Simulation summary

Q: What does PET-OMat-S (machine-learned potential) give for Ta2W4CN5 in Cm?
A: The transverse speed of sound in a polycrystal is 3.478 km/s and the elastic Debye temperature is 524.9 K.

Task: estimate the vdW-DF2 result for the Ta(Zr) defect in Hf₂ZrBC₂ in P3m1 (1/4 substitution) (remark: doubtful: it includes the strain energy of another functional's geometry).
Answer: substitution energy -0.05 eV

Task: estimate the LDA (VWN) result for a film, in (10-10) orientation, of AuCuSn₂ (≈8-Å-thick layer).
Answer: density of states within about 0.2 eV of the Fermi level 0.607 states/eV per atom

Q: What does PBE give for the V(Ag)× defect in anti-CdI2-type Ag₂O (27-atom simulation cell)?
A: The density of states within about 0.4 eV of the Fermi level is 0.619 states/eV per atom.

Task: estimate the MACE-MPA-0+D3(BJ) (machine-learned potential) result for Hf₃ZrS₈ in P2/m.
Answer: energy of formation -1.69 eV/atom

Task: estimate the HSE06 result for VS2O8 in R3.
Answer: calculated gap between filled and empty levels 0.000 eV and largest spin moment on one atom 0.979 μB

Task: estimate the RPBE+D3 result for the (10-10) wurtzite GaAs surface in P6₃mc (film 6.9 angstroms in thickness).
Answer: ionization energy 4.80 eV
Experimentally, GaAs (phase not stated) has an ionisation energy of 5.47 eV (photothreshold).

Q: What does PBE+D3(BJ) give for a sheet of MoSSe in P-3m1 (2 layers)?
A: The cleavage energy is 0.58 J/m2.

Task: estimate the WC result for NiAs-type CrSb.
Answer: density of states within about 0.2 eV of the Fermi level 0.584 states/eV per atom, mean Fermi velocity 4.495 10⁵ m/s, spin polarisation near the Fermi level 24.61 % and largest spin moment on one atom 2.601 μB
Measurements on CrSb (P63/mmc) find an ordered moment of 2.8 μB (NiAs type, for Cr, neutron diffraction).

Task: estimate the r2SCAN result for the (110) BSbO₄ surface in I4₁/amd (film 6.7 angstroms in thickness).
Answer: mean distance to the nearest neighbour 1.591 Å, distance between the film's outermost nuclei 6.315 Å and shortest distance between two atoms 1.469 Å

Q: What does PET-OMat-S (machine-learned potential) give for Nb₂W₃C₂N₃ in P3m1?
A: The shear modulus (Hill average) is 197.7 GPa, the Young's modulus (Hill average) is 496.2 GPa, the elastic constant C11 is 608.8 GPa, the elastic constant C12 is 196.4 GPa, the elastic constant C13 is 181.4 GPa and the elastic constant C33 is 702.8 GPa.

Task: estimate the MACE-MPA-0 (machine-learned potential) result for Hf2Sn2SeS7 in P1.
Answer: energy of formation -0.80 eV/atom